{"compound": "CaHfCd2Sn4 intermetallic", "space_group": "P4/mmm", "method": "rev-vdW-DF2", "c44 [GPa]": 13.29}
{"compound": "PbTiO2Se", "space_group": "P4/mmm", "method": "MACE-MPA-0+D3(BJ) (machine-learned potential)", "c44 [GPa]": 24.33, "Voigt-Reuss-Hill Poisson ratio ν_VRH": 0.284, "polycrystalline longitudinal sound velocity [km/s]": 4.914, "vt (polycrystal) [km/s]": 2.699, "Debye temperature ΘD from the average sound velocity [K]": 354.2}